Simulation summary

Compound; Space group; Case; Method; Remark; Spin magnetic moment in the -1 charge state [μB]
monoclinic HfO2; P21/c; Ba on Hf's site next to In on Hf's site; HSE06 hybrid DFT; the host may rearrange around Ba_Hf–In_Hf(-1); 0